Simulation summary

Pd13Fe (001) surface (space group C2/m); r2SCAN; work function: 4.81 eV
RuSrO3 (space group C2/c); r2SCAN; mass density: 6.29 g cm⁻³; E_coh per atom: 5.36 eV per atom; vs lab value: RuSrO3 (orthorhombic, Pnma): density 6.484 g/cm³